Computed values

- H-terminated Ge(110) (one H per surface Ge atom), etch step (*Ge)(*GeH)GeF2 + HF(g) + HF(g) → (*Ge)GeF3 + *GeH2 + HF(g) (HF breaking the Ge-Ge chain bond, with a second HF as the proton's relay; once the site has reacted with 1 HF), simulation cell of 1.36 nm²: r2SCAN+rVV10 length of the new Ge-F bond in the product 1.76 Å, length of the new Ge-H bond in the product 1.54 Å